Simulation summary

* rhombohedral LaAlO3 (space group R-3c), Ca on La's site next to Ca on La's site, in its lowest form at each charge: HSE06 (remark: rough, as the host's stress is far from linear; one charge would lose its carrier to a band; not checked against measurements) pressure derivative of the (+1/0) level position above the valence-band maximum 18 meV/GPa, pressure dependence of the (+1/0) level depth below E_C, d(E_C − E_T)/dP -27 meV/GPa
* cubic CdTe, pair made of a sodium dopant on a cadmium site and a vacant cadmium site, minimum-energy configuration at every charge state: HSE06 (remark: the pair may not be bound; an unsure charge correction; not checked against measurements) pressure derivative of the (-1/-3) level position above the valence-band maximum -8 meV/GPa, pressure dependence of the (-1/-3) level depth below E_C, d(E_C − E_T)/dP 94 meV/GPa